DFT results

A (11-1)-oriented surface of M'-TaDyO4 (top layer O, then 2 O, from the bulk band edges) was studied in r²SCAN (remark: 4f levels left out), where its electron affinity equals 3.0 eV.